Calculated properties

Calculations on Hf2GeS4Se2 (Cm) (lattice parameters set to Hf2ZrS4Se2 values) with HSE06+D3(BJ) yield a computed direct gap E_g,dir of 1.078 eV. Calculations on CsSrP (P4/nmm) with SCAN+rVV10 yield a computed direct gap E_g,dir of 1.765 eV. Calculations on C6H4ClNO2 (P1) with HSE06+D3(BJ) yield a computed direct gap E_g,dir of 4.633 eV. Calculations on Fr5CuO2Po (P4/mmm) (ε_[110] = +1.5%, uniaxial) with HSE yield a computed direct gap E_g,dir of 1.311 eV.